Computed values

formula	system	functional	d$_{min}$(Cu–F) [Å]	length of the longest copper–fluorine bond [Å]	Cu–O$_{OH}$ distance [Å]
aqueous [CuF3(OH)]²⁻	square planar, doublet	B3LYP-D4/C-PCM with no outer waters	1.930	1.941	1.927